Computed values

hybrid DFT (HSE06) gives Sc2CSb [P63/mmc] (remark: without LO-TO splitting) a highest phonon wavenumber at q = 0 (without LO–TO splitting) of 533 cm^-1.